DFT results

| Formula | Symmetry | Theory | Result | measured |
|---|---|---|---|---|
| BaHf2O5 | C2/m | r²SCAN shifted to the HSE06 gap | n(589 nm) at 4° from the a axis 1.97; refractive index along the b axis at 589 nm 1.97; refractive index at 589 nm for light polarized nearly perpendicular to the ab plane 1.99 | - |
| Ce(TeO3)2 | P21/c | r²SCAN shifted to the HSE06 gap | refractive index at 589 nm for light polarized nearly perpendicular to the ab plane 2.32; refractive index along the b axis at 589 nm 2.38; n(589 nm) at 5° from the a axis 2.40 | - |
| Rb2Li2NpSe4 | C2/m | r²SCAN+rVV10 shifted to the HSE06 gap | n at 589 nm along the indicatrix axis 6° from the crystallographic c axis 2.24; refractive index at 589 nm in a direction 4° from the b axis 2.41; n(589 nm) nearly ⊥ bc 2.43 | - |
| Cs2TaNiS4 | Fddd | r²SCAN+rVV10 shifted to the HSE06 gap | n (E ∥ a, λ = 589 nm) 2.32; refractive index along the b axis at 589 nm 2.08; refractive index nc at 589 nm 2.04 | - |
| C14H10BrNS | P-1 | r²SCAN+rVV10 shifted to the HSE06 gap | refractive index at 589 nm in a direction 20° from the b axis 1.81; n at 589 nm along the indicatrix axis 30° from the crystallographic c axis 1.99; n(589 nm) at 27° from the a axis 2.04 | - |
| ordered W0.25Mo0.75TeSe | P3m1 | r²SCAN+rVV10 shifted to the HSE06 gap | RI at 589 nm (polarization ⊥ c) 4.94; refractive index nc at 589 nm 3.80 | - |
| Ag3CoF6 | Immm | r²SCAN+U shifted to the HSE06 gap | n (E ∥ a, λ = 589 nm) 1.92; refractive index along the b axis at 589 nm 1.93; refractive index nc at 589 nm 1.96 | - |
| Rb2LiVI6 | C2/m | r²SCAN+U+rVV10 shifted to the HSE06 gap | n(589 nm) at 15° from the a axis 2.38; n at 589 nm along the indicatrix axis 21° from the crystallographic c axis 2.40; refractive index along the b axis at 589 nm 2.49 | - |
| Cs2K2TeO5 | P42/mnm | r²SCAN shifted to the HSE06 gap | RI at 589 nm (polarization ⊥ c) 1.74; refractive index nc at 589 nm 1.76 | - |
| Cs4GeO4 | P-1 | r²SCAN shifted to the HSE06 gap | refractive index at 589 nm in a direction 31° from the b axis 1.76; n at 589 nm along the indicatrix axis 40° from the crystallographic c axis 1.77; n at 589 nm along the indicatrix axis 57° from the crystallographic c axis 1.78 | - |
| Li2Y2US6 | C2/m | r²SCAN shifted to the HSE06 gap | refractive index at 589 nm normal to the ab plane 2.19; n(589 nm) at 11° from the a axis 2.36; refractive index at 589 nm in a direction 11° from the b axis 2.36 | - |
| CaGa2TeO6 | C2/c | r²SCAN shifted to the HSE06 gap | refractive index along the b axis at 589 nm 1.91; n(589 nm) nearly ⊥ bc 1.98; n at 589 nm along the indicatrix axis 3° from the crystallographic c axis 2.04 | - |
| KBrF6 | R-3m | r²SCAN shifted to the HSE06 gap | RI at 589 nm (polarization ⊥ c) 1.76; refractive index nc at 589 nm 1.79 | - |
| BiCuOTe | P4/nmm | r²SCAN shifted to the HSE06 gap | RI at 589 nm (polarization ⊥ c) 4.09; refractive index nc at 589 nm 4.25 | - |
| Rb2Sr2UO6 | C2/m | r²SCAN shifted to the HSE06 gap | refractive index at 589 nm normal to the ab plane 1.73; n (E ∥ a, λ = 589 nm) 1.79; refractive index along the b axis at 589 nm 1.81 | - |
| Sc2OSe2 | Ibam | r²SCAN shifted to the HSE06 gap | n (E ∥ a, λ = 589 nm) 3.04; refractive index along the b axis at 589 nm 3.70; refractive index nc at 589 nm 3.32 | - |
| Rb8Co3O8 | C2/m | r²SCAN+U shifted to the HSE06 gap | refractive index along the b axis at 589 nm 1.63; n(589 nm) at 33° from the a axis 1.76; n at 589 nm along the indicatrix axis 16° from the crystallographic c axis 1.84 | - |
| Gd2GeB2O8 | Pbcn | r²SCAN shifted to the HSE06 gap | n (E ∥ a, λ = 589 nm) 1.87; refractive index along the b axis at 589 nm 1.84; refractive index nc at 589 nm 1.83 | - |
| K2U3O8(TeO3)2 | P-1 | r²SCAN shifted to the HSE06 gap + spin-orbit coupling | n at 589 nm along the indicatrix axis 10° from the crystallographic c axis 1.87; n(589 nm) at 44° from the a axis 1.96; refractive index at 589 nm in a direction 31° from the b axis 2.00 | - |
| Ba2La2Se5 | Cmce | r²SCAN+rVV10 shifted to the HSE06 gap | n (E ∥ a, λ = 589 nm) 2.71; refractive index along the b axis at 589 nm 2.82; refractive index nc at 589 nm 2.81 | - |
| BaSi2O4(OH)2·2H2O | P21/c | r²SCAN shifted to the HSE06 gap | refractive index along the b axis at 589 nm 1.58; n at 589 nm along the indicatrix axis 8° from the crystallographic c axis 1.58; n(589 nm) nearly ⊥ bc 1.60 | refractive index 1.587 (krauskopfite, at 589 nm, single value) |
| FrAt2 | C2/m | r²SCAN+rVV10 shifted to the HSE06 gap | n(589 nm) at 45° from the a axis 1.35; refractive index along the b axis at 589 nm 1.85; n at 589 nm along the indicatrix axis 43° from the crystallographic c axis 1.85 | - |
| SrCr(PO4)2 | P-1 | r²SCAN+U shifted to the HSE06 gap | n(589 nm) at 29° from the a axis 1.82; n at 589 nm along the indicatrix axis 14° from the crystallographic c axis 2.07; refractive index at 589 nm in a direction 34° from the b axis 2.31 | - |
| Tl2CaMgCl6 | C2/m | r²SCAN+rVV10 shifted to the HSE06 gap | n(589 nm) nearly ⊥ bc 1.91; refractive index along the b axis at 589 nm 1.91; n at 589 nm along the indicatrix axis 4° from the crystallographic c axis 1.93 | - |